Zn₂BeFeSi₂O₈ [#146] by r2SCAN+U (remark: the magnetic order is undecided) => total magnetic moment per atom 0.10 μB/atom
NdYIn₂O₆ [#157], gap: G0W0 by the Bethe-Salpeter equation (on r2SCAN's bands) => Eb^BSE (lowest singlet exciton) 0.330 eV, energy separation from S1 to the first bright excitonic state 0.000 meV, energy of the first non-dark singlet exciton relative to the lowest singlet 0.000 meV, total oscillator strength of the lowest bright exciton 0.28 per nm³, lowest bright exciton oscillator strength for optimally polarised light 0.4 per nm³, exciton singlet–triplet splitting 31.1 meV
TaSbO₅ [#2] by r²SCAN => total magnetic moment per atom 0.00 μB/atom
CuPd₃O₄ [#65], temperature: 300 by Boltzmann equation in the hybrid HSE06 (remark: without scattering by spins) => HSE06 lattice thermal conductivity κ_lat at 300 K, averaged over x, y and z 85.5 W m-1 K-1, HSE06-BTE phonon thermal conductivity at 300 K, minimised over all directions 76.77 W m-1 K-1, anisotropy factor κ_lat(max)/κ_lat(min) at T = 300 K from the BTE with the HSE06 hybrid functional 1.29
AgZnF₅ [#15], (100)-oriented surface by r²SCAN => surface formation energy 0.30 J m-2
Bi₄Au₂O₉ [#114] by r²SCAN => total magnetic moment per atom 0.00 μB/atom
Ti₂Be₃Ge [#194], (112̄0)-oriented surface by r²SCAN => vacuum work function 4.69 eV
Hf₂IrAl₃ [#11], (201̄)-oriented surface by r²SCAN => surface formation energy 1.84 J m-2
GaPSe4 [P-42c] by r2SCAN+rVV10 => total magnetic moment per atom 0.00 μB/atom
Sc₃NiAl₃Ge₂ [#189], (101̄0)-oriented surface, non-spin-polarized by r²SCAN => vacuum work function 3.45 eV
ScAlTeO₆ [#150], (101̄1)-oriented surface by r²SCAN => surface formation energy 1.52 J m-2
AgCd₂InSb₄ [#7], (100)-oriented surface by r²SCAN => surface formation energy 0.38 J m-2
RuTeS [#198] by r2SCAN+rVV10 => G-modulus 100 GPa, Young's modulus 244 GPa
ZnBe₂O₃ [#119], (116)-oriented surface by r²SCAN => surface formation energy 1.21 J m-2
Lu₃Au₃Bi₂Sb₂ [#199], temperature: 600, bands: hse06, carriers: holes, doping: 19 by phonons at Γ and the response to a field (r2SCAN+rVV10) => static permittivity entered in the AMSET transport calculation 37.2, effective PO phonon energy ħω_PO 12 meV
Sn₂SbAs₃ [#139] by G0W0 from r2SCAN => G0W0 quasiparticle lifetime of electrons 2 eV above the Fermi level 13.0 fs, hot-electron inelastic mean free path at 2 eV calculated with G0W0 16.6 nm, hot-electron inelastic mean free path at 5 eV calculated with G0W0 2.8 nm, quasihole lifetime at 2 eV from one-shot GW 9.3 fs, G0W0 hole inelastic mean free path at 2 eV 10.2 nm
K₂FeO₃ [#15] by r2SCAN+U => maximum local magnetic moment 3.12 μ_B, saturation magnetisation μ_0M_s 0.00 T, energy change from FM to the most stable non-FM ordering -61.7 meV per magnetic atom
CuSi₂N₃ [#36] by r2SCAN+rVV10 => total magnetic moment per atom 0.00 μB/atom
SiP (silicon phosphide) [#194] by r2SCAN+rVV10 => density ρ 2.38 g/cm3, energy above the convex hull of competing phases -39 meV per atom, cohesive energy 4.35 eV atom⁻¹ [observed: SiP (Cmc21): density = 2.4 g/cm³ (powder)]
Ti5VC4 [C2/m] by phonons alone in r2SCAN, at 300 K => electronic mean free path ℓ at T = 300 K calculated with r²SCAN 3.1 nm
GaGe₈As [#44] by HSE06 => calculated smallest valence-to-conduction band separation at the same k-point 0.74 eV
Ca₂V₂O₇ (calcium pyrovanadate) [#2] by r2SCAN+U => formation enthalpy -2.91 eV atom⁻¹
Li₇MgCu₄Ge₄ [#215], (110)-oriented surface by PBEsol => surface formation energy 1.00 J m-2
CdZnO₂ [#156] by r2SCAN, an upper bound => polar well depth -18.1 meV per atom, ferroelectric switching barrier 75.4 meV per atom
Bi₈TiF₆ [#11], gap: HSE06, wavelength: 193, thickness: 500 by r2SCAN with independent particles and HSE06's gap => variation of the optical absorption onset with polarisation 0.31 eV, absorption coefficient at 193 nm 94.19 per μm, photovoltaic efficiency limit for an absorber thickness of 500 nm 21.8 %, electronic contribution to the relative permittivity at the independent-particle level 11.41
Cu₃ScGa₂O₆ [#164] by HSE06 => maximum phonon frequency ω_max at Γ (HSE06, no NAC) 769 cm⁻¹, band strength A of the most intense infrared absorption with the HSE06 hybrid functional 2339 km/mol per formula unit, ΣI_IR/V (all modes, HSE06) 50.64 km/mol per Å³, HSE06 IR intensity ratio I_max/ΣI 33 %
K2Li2Ba4Ag4Po3Te9 [Imm2] by r2SCAN+rVV10 => V/N 31.3 A^3/atom
FeV₃O₈ [#38] by r2SCAN+U, with HSE06's ε∞ => highest Γ-point phonon frequency including LO–TO splitting 910 cm⁻¹, greatest of the three principal refractive indices 2.61
ZnGaON [#160] by r²SCAN => density ρ 5.93 g/cm3, cohesive energy 4.13 eV atom⁻¹
Be₇Al₂SiB₂O₁₅ [#160] by r²SCAN => total magnetic moment per atom 0.00 μB/atom
LaSc2CrTe6 [Cmc21] by HSE06 => total magnetic moment per atom 0.30 μB/atom
B₂AsP [#160], (112̄0)-oriented surface by r2SCAN+rVV10 => surface formation energy 1.98 J m-2